formula  symmetry  functional  result
ScCo3Si7  R-3c, No. 167  DFT (r2SCAN)  magnitude of the Co quadrupole coupling constant 49.4 MHz; highest nuclear quadrupole resonance frequency of cobalt 10.4 MHz
Ba4SrAu  P21/m  DFT (r2SCAN)  μ_0M_s 0.025 T; spin polarization of the density of states at the Fermi level 4 %